TiGeSi2O8 (C2, monoclinic) | r²SCAN | static dielectric constant 4.9
MgZnSi2O6 (R3, rhombohedral) | GGA-PBE | static dielectric constant 12.1
CdSnO3 (R32, rhombohedral) | GGA-PBEsol (remark: doubtful) | static dielectric constant 13.9
LiGaS2 (P-3m1) | GGA-PBEsol | static dielectric constant 21.6
ordered ZnSe0.75S0.25 (P-43m, cubic) | GGA-PBEsol | static dielectric constant 10.1
Pb2MgMoO6 (I4/m, tetragonal) | GGA-PBEsol | static dielectric constant 182.3
SnGeS3Se (P1, triclinic) | r²SCAN | static dielectric constant 8.6
sulvanite-type Cu3TaS4 (P-43m) | GGA-PBEsol | static dielectric constant 6.7
Mg6SnZnO8 (C2/m, monoclinic) | GGA-PBE | static dielectric constant 27.9
LiBiO3 (R-3) | GGA-PBE (remark: doubtful) | static dielectric constant 15.1
ordered Mg0.5Zn0.5Se (P3m1, trigonal) | DFT-LDA | static dielectric constant 8.7
ZrSi2N4 (Pm, monoclinic) | GGA-PBE | static dielectric constant 12.3